When the (110) surface of Sr2SnS3 (C2/c) (10.8 Å film) is calculated with r²SCAN, the ionization energy is 4.13 eV. When the (101) face of calcium yttrium arsenide (CaY2As2) (P4/mbm) (10.5 Å thick layer) is calculated with r2SCAN+SOC, the ionization energy is 3.07 eV. We ran LDA on a (100)-oriented film of Zn2Ge3O8 (thickness: approx. 10 Å, indexing: ordered cell, substitution: Cd for outermost Zn) and found that its ionization energy is 5.22 eV. We ran r²SCAN on the (100) surface of FrNa2SbS4 (I-42m) (3.7 Å film) and found that its ionization energy is 5.84 eV. We ran HSE06 on the (100) face of magnesium thallium chloride (MgTl2Cl4) (C2/m) (11.6 Å thick layer) and found that its ionization energy is 6.96 eV. We ran rev-vdW-DF2 on an isolated sheet of ordered Hf0.5Zr0.5S2 (C2/m) (1-layer-thick film) and found that its ionization energy is 6.66 eV. We ran r²SCAN on the (11-20) face of LiBC (P63/mmc) (6.9 Å thick layer) and found that its ionization energy is 4.61 eV. When the (111) face of rubidium palladium fluoride (Rb2PdF6) (Fm-3m) (19.8 Å thick layer) is calculated with BEEF-vdW, the ionization energy is 7.29 eV. We ran PBEsol on the (100) face of calcium aluminum selenide (CaAl2Se4) (I422) (3.7 Å thick layer) and found that its ionization energy is 5.97 eV. We ran r²SCAN on the (100) face of cadmium mercury zinc selenide (Cd2Hg2ZnSe5) (I-4m2) (4.2 Å thick layer) and found that its ionization energy is 5.62 eV. We ran HSE06+D3 on an isolated sheet of C3N2H4I (C2/m) (1-layer-thick film) and found that its ionization energy is 6.18 eV. We ran r2SCAN+rVV10 on the (010) face of NiSiSe (Pca21) (11.4 Å thick layer) and found that its ionization energy is 5.42 eV. When an isolated sheet of lithium thallium chloride (LiTlCl4) (C2/m) (2-layer) is calculated with HISS, the ionization energy is 9.42 eV. We ran HSEsol on an isolated sheet of ZnSr2O2I2 and found that its ionization energy is 6.19 eV. When the (010) face of magnesium tin antimonide (MgSn2Sb2) (Cmc21) (8.6 Å thick layer) is calculated with HSE03 (remark: doubtful: this k-mesh is coarse for a metal), the ionization energy is 4.52 eV. When the (110) face of La3NPBi (P21/m) (7.7 Å thick layer) is calculated with PBEsol, the ionization energy is 3.53 eV. We ran vdW-DF3-opt1 on a (100)-oriented film of lead tin sulfide (Pb2SnS3) (t_film ≈ 8 Å, surface ∥ parent {110}_cubic, outermost Pb → Zn) and found that its ionization energy is 5.15 eV. We ran r²SCAN on the (110) face of potassium mercury thallium telluride (KHgTlTe) (F-43m) (5.7 Å thick layer) (remark: doubtful: the cells may differ in a second way, such as a distortion that only some of them made, so their differences needn't come from the stated change) and found that its ionization energy is 3.86 eV. When the (001) surface of PbTe2 (Pa-3) (7.6 Å film) is calculated with r2SCAN+rVV10, the ionization energy is 4.55 eV. We ran r2SCAN+D3(BJ) on an isolated sheet of AsSBr (P21/m) (3-layer) and found that its ionization energy is 6.36 eV. We ran PBEsol on the (010) face of Rh2O3(II)-type In2O3 (5.5 Å thick layer) and found that its ionization energy is 6.35 eV. As measured, In2O3 (Ia-3) has an ionisation energy of 8.15 eV. When the (010) face of calcium magnesium sulfide (Ca5MgS6) (C2/m) (5.9 Å thick layer) is calculated with r2SCAN+D4, the ionization energy is 4.10 eV. We ran rev-vdW-DF2 on an isolated sheet of GeSb2Se4 (R3m) (1-layer-thick film) (remark: doubtful) and found that its ionization energy is 5.83 eV. When the (11-20) face of chromium indium chloride (Cr2InCl6) (P-31m) (9.3 Å thick layer) is calculated with HSE06, the ionization energy is 6.42 eV.